Simulation summary

When interstitial O near the a-HfO2/a-InGa3Zn2O8 interface (0.1 Å into the amorphous HfO2 from interface 2, bonded to 1 Hf + 2 O at charge +2, bonded to 2 Hf + 1 In at charge -2) is calculated with HSE (remark: one site in one model; the glass itself may hold the carrier; this method missed its lab check; includes rebonding), the Franck–Condon (vertical) transition level from charge +1 to 0, above E_v of a-InGa3Zn2O8 is 2.42 eV, the lattice relaxation energy following the vertical +1 → 0 transition is 1.75 eV and the mass-weighted structural difference between the equilibrium geometries in charge states +1 and 0 is 11.9 amu^½ Å.